DFT results

CuPdO₂ in Pmmm, No. 47 by r2SCAN+U -> density 7.16 g/cm³, energy above competing phases 60 meV/atom, states at Fermi level 0.14 per eV per atom
V2O5 in Fdd2 by r²SCAN -> density 2.37 g/cm³, energy above competing phases 52 meV/atom, cohesive energy 5.79 eV/atom; vs measured: V2O5 (Pmmn): cohesive energy 5.68 eV per atom (atomization enthalpy at 298 K, from measured heats, thermochemical cycle); V2O5 (shcherbinaite, Pmmn): density 3.36 g/cm³ (synthetic)
ZnIn₇Ga₂ON₉ in Cm, No. 8 by r²SCAN -> energy of formation -0.33 eV/atom
BiGaO₃ in Cm, No. 8 by r²SCAN -> electronic permittivity 5.07, lowest optical vibration at Γ 89 cm⁻¹, highest vibration at Γ, with the longitudinal shift 698 cm⁻¹, mean frequency of the polar vibrations 112 cm⁻¹
Ti₃BeB₅ in Imma, No. 74 by r²SCAN -> volume 8.9 Å³/atom
(112)-oriented WO₃ surface in I4₁md, No. 109 by r2SCAN+U -> surface energy 0.48 J/m2
orthorhombic Pb₂Sb₂O₇ in Ima2, No. 46 by HSE06 -> calculated band gap 3.19 eV
FeAuO₂ in R3̄m, No. 166, temperature: 300, grain: 50 by Boltzmann equation in PET-OMat, on a structure that the potential relaxed and DFT didn't -> mean lattice thermal conductivity in grains of 50 nm at 300 K by the Boltzmann equation in a learned potential 8.90 W/(m K)
Hg₃S₂O₇ in C2, No. 5 by rev-vdW-DF2 -> net moment 0.00 μB/atom
SrCuBS₄ in I4/mcm, No. 140, element: Cu by harmonic phonons in HSE06 (as a correction to r2SCAN's) -> lowest optical phonon at Γ (negative if imaginary) by HSE06 68 cm⁻¹, highest phonon at Γ without the LO shift by HSE06 740 cm⁻¹, lowest phonon among the waves that double the cell (negative if imaginary) by HSE06 42 cm⁻¹, most imaginary phonon (negative, or 0 if there is none) by HSE06 0 cm⁻¹, top of the phonon spectrum by HSE06 762 cm⁻¹, mean phonon frequency by HSE06 282 cm⁻¹
Y₃AlTe₆ in I4₁/amd, No. 141 by r²SCAN -> volume 35.2 Å³/atom
AgBi5Te2 in R-3m, (0001) surface by r2SCAN+rVV10 -> surface energy 0.23 J/m2
Mn2FeC in P21/c, (101) surface by r²SCAN -> surface energy 1.81 J/m2
Ge₆W₈Mo₃As₆Te₅Se₂S₁₅ in P3, No. 143 by r2SCAN+rVV10 -> energy of formation -0.53 eV/atom
Ti₂Rh₆B in Fm3̄m, No. 225 by r²SCAN -> density 10.00 g/cm³, energy above competing phases -62 meV/atom, cohesive energy 6.09 eV/atom, states at Fermi level 0.56 per eV per atom
NaBaBr₃ in Cmcm, No. 63 by r²SCAN -> net moment 0.00 μB/atom